PBEsol gives La3TiAl2O9 [#123] a unit-cell edge length a of 3.830 angstrom, a unit-cell parameter c of 11.49 angstrom, a density of 6.527 g/cm^3, an average nearest-neighbor distance of 2.053 angstrom, a minimum first-shell distance around Al of 1.867 angstrom and a maximum distance from Al to its first-shell neighbors of 1.915 angstrom. PBE gives RuSbAs [#31] (+2% biaxial strain in the (010) plane) a unit-cell edge length a of 3.186 angstrom, a b-axis length of 6.445 angstrom, a unit-cell parameter c of 5.866 angstrom, a density of 8.210 g/cm^3, an average nearest-neighbor distance of 2.544 angstrom and a minimum first-shell distance around As of 2.491 angstrom. Experimentally, unstrained RuSbAs (loellingite, Pnnm) has a density of 8.45 g/cm³ (298 K).